Computed values

formula & theory & ε_static as supplied to AMSET & effective polar phonon energy [meV] \\
\hline
α-germanium selenide & phonons at Γ and the response to a field (r2SCAN+D4) & 18.0 & 26 \\
galenobismutite (PbBi₂S₄) & phonons at Γ and the response to a field (r2SCAN+rVV10) & 97.9 & 27 \\